DFT results

Q: What does rev-vdW-DF2 give for the band of the O-H stretch of weakly hydrogen-bonded OH bonded to Si (the higher in wavenumber of 2 such; 2 modes per cell) at the reacting site before the step O-H* + SiMe3(NMe2) → O-SiMe3* + HNMe2 on alpha-cristobalite SiO2 (101) surface carrying 4.9 × 10¹⁴ single silanols/cm² (cell covering 1.6 square nanometres) (remark: such values missed their lab check in r2SCAN+rVV10)?
A: The intensity-weighted band centre (harmonic) is 3623 cm-1.